At the DFT-r2SCAN level, a Si dangling-bond site (neighbours: two O, one Ge) near the SiO2-on-Ge(001) interface (1.1 Å into the amorphous SiO2 from interface 2, total charge +1, reaction: Si-H → bare Si + H in a nearby bond) (remark: one path at one site in one model; the same calculation in HSE06 missed its lab check) shows an energy of the final state relative to the neutral passivated site alone and a hole at the valence edge of Ge of 2.30 eV.